First-principles data

| Formula | Space group | System | Method | Mean initial-state estimate of the Si 2p3/2 binding energy [eV] | Range of the initial-state estimates of Si 2p3/2 over the sites [eV] |
|---|---|---|---|---|---|
| IrSiS | P21/c | element: Si | r2SCAN, initial state alone | 98.68 | 0.00 |
| RbSiF5 | Cm | element: Si | r2SCAN, initial state alone | 97.70 | 1.83 |